According to HSE06 hybrid DFT, the P(Te) defect (site 2 of 4) in WMoS₂Te₂ (space group Pm, monoclinic) (substituted fraction x = 1/8) has a calculated widest gap near the Fermi level of 0.369 eV and a calculated gap between filled and empty levels of 0.000 eV.
According to HSE06 hybrid DFT, the Sn(Tl) defect (6-fold site) in Nb₂Tl₅S₄Cl₉ (space group Immm, orthorhombic) (substituted fraction x = 1/10) has a calculated widest gap near the Fermi level of 2.378 eV and a calculated gap between filled and empty levels of 0.000 eV.
At the DD-r2SCANH level, the Sb(S) defect in AgCuCdSiS₄ (space group I-4, tetragonal) (substituted fraction x = 1/16) (remark: doubtful) shows a calculated widest gap near the Fermi level of 0.809 eV, a net spin moment of the cell of 0.000 μB and a largest spin moment on one atom of 0.000 μB.
According to HSE06 hybrid DFT, Au substituting for Hg (site 1 of 2) in CdHgSe2 (space group P1) (1 in 8) has a calculated widest gap near the Fermi level of 0.401 eV and a calculated gap between filled and empty levels of 0.000 eV.